[r²SCAN+rVV10] clean W(110) surface, reaction Mo(C6H6)2 → C12H11Mo* + H* (by C-H scission) at a full inhibitor layer of aniline (bound by aniline → C6H6N* + ½ H2; 2.0 per nm²), supercell area of 1.48 nm² (remark: a spectator ligand has slipped on or left its metal; an unconfirmed saddle; other bonds change too): Bader charge of the reacting W atom at the transition state = 0.49 e, Bader charge of the reacting C atom at the transition state = -0.38 e, Bader charge of the reacting H atom at the transition state = -0.18 e